[r2SCAN] YRu2Zn20 (Fd-3m), (110) surface, ending in half a plane of RuZn over 2 Zn: shift of the outer Ru atoms toward the vacuum, relative to the slab midplane = -0.12 Å, shift of the outer Zn atoms toward the vacuum, relative to the slab midplane = -0.46 Å